Computed values

CsScUS5 (Cmcm) by r2SCAN+rVV10 -> electron band mass 13.00 m₀